When MnBAsO in Pmc2_1 (external pressure of 12 GPa) is calculated with HSE06, the largest atomic spin magnetic moment is 3.933 μB.
We ran HSE06 on SnK2As2 in Ibam (+1.6% strain applied along the [010] axis) and found that its computed band-gap energy is 1.63 eV.
We ran PET-OMAD-S (machine-learned potential) on ordered In0.4Ga0.2Al0.4N in I-4m2 and found that its volume per atom is 12.5 A^3/atom.
When PtMo2VTe8 in P2/m is calculated with rev-vdW-DF2, the volume per atom is 25.9 A^3/atom.